Computed values

CdCu2GeSe2Te2 in C2, (11-1) facet, outermost layer CuTe, subsurface CuSe, from the bulk band edges; r²SCAN+rVV10; VBM depth below vacuum: 5.28 eV
MoO5Zr in C2/c, (001) facet, outermost layer half a plane of Zr, subsurface O, from the bulk band edges; r2SCAN; VBM depth below vacuum: 8.04 eV
V4OF11 in P1, (010) surface, ending in 2 F over V2F2, from the bulk band edges; HSE06; VBM depth below vacuum: 8.36 eV
Ba3Hf2S7 in I4/mmm, (100) surface, ending in Ba3Hf2S7 over Ba3Hf2S7, from the bulk band edges; HSE06; VBM depth below vacuum: 5.30 eV
C15H16AgN3O3S in P-1, (010) facet, outermost layer H (out of 3 H), subsurface H, half a plane of C, C, 2 H, H, C, 2 H (out of 3 H) and C, from the bulk band edges; HSE06; VBM depth below vacuum: 4.85 eV
B2Co2O5 in P-1, (10-1) facet, outermost layer O, subsurface Co, from the bulk band edges; HSE06; VBM depth below vacuum: 6.60 eV
O7TaY3 in Cmcm, (110) facet, outermost layer half a plane of O, subsurface 3 O, from the bulk band edges; HSE06; VBM depth below vacuum: 7.71 eV
Ba3BiRu2O9 in C2/c, (001) surface, ending in half a plane of Bi over O, from the bulk band edges; r2SCAN; VBM depth below vacuum: 3.62 eV
baddeleyite-type HfO2, (11-1) facet, outermost layer O, subsurface O and O, from the bulk band edges; r2SCAN; VBM depth below vacuum: 7.21 eV
Ba2O3Sr in Immm, (001) facet, outermost layer half a plane of SrO, subsurface O, from the bulk band edges; HSE06; VBM depth below vacuum: 4.10 eV
lecontite (NH4NaSO4·2H2O), (001) facet, outermost layer Na, subsurface O, from the bulk band edges; r²SCAN+rVV10; VBM depth below vacuum: 6.69 eV
Cu3Cr4(PO4)6 in P-1, (01-1) surface, ending in O over half a plane of O, Cu and PO2, from the bulk band edges; r²SCAN+U; VBM depth below vacuum: 6.82 eV